With r²SCAN+rVV10 with HSE06 band edges, we obtain for the Ta<sub>2</sub>C(0001)/GaGeTe(0001) interface (remark: this method failed a lab check: a barrier's change between two metals on one substrate) an electron barrier of 0.422 eV and a hole barrier of 0.382 eV.

With r²SCAN, we obtain for the (02-21) surface plane of Cs<sub>2</sub>HfO<sub>12</sub>Te<sub>3</sub> [R-3m] (remark: may be polar) a surface energy of 1.2 J/m².

Calculations on R-3m AgInO2(01-12) on P42/mnm SnO2(100), fit 3 with r²SCAN+rVV10 yield a work of separation of 1.16 J/m², a shortest distance across of 2.08 Å and an interface dipole of -1.13 eV.

With r²SCAN with HSE06 band edges, we obtain for SbTa deposited on amorphous Al<sub>2</sub>O<sub>3</sub> (remark: a learned potential made the glass; doubtful) a hole barrier of 3.67 eV.

With r²SCAN+rVV10, we obtain for P63/mmc AuSn(10-10) on I4/mcm Ta2B(001) a work of separation of 2.89 J/m², a shortest distance across of 2.76 Å and a contact potential of -0.614 eV.

With r²SCAN+rVV10, we obtain for the TiSi(001)/Ru(10-11) interface, fit 4 a work of separation of 4.84 J/m², a shortest distance across of 2.28 Å and a contact potential of -1.09 eV.

Calculations on a bilayer with W<sub>0.25</sub>Mo<sub>0.75</sub>S<sub>2</sub> on top of GaS with HSE06 with r²SCAN's spin-orbit shift yield a calculated lower sheet's gap of 3.30 eV and a calculated upper sheet's gap of 2.06 eV.

Calculations on KLaS<sub>2</sub>(0001)/YOF(0001) with r²SCAN+rVV10 with HSE06 band edges yield a valence offset (film less substrate) of 3.87 eV and a conduction offset (film less substrate) of 0.658 eV.